{"compound": "TiNb2TaC4", "space_group": "P2/m", "system": "+1.5% uniaxial strain along [100]", "method": "MACE-MPA-0 (machine-learned potential)", "volume [Å^3/atom]": 11}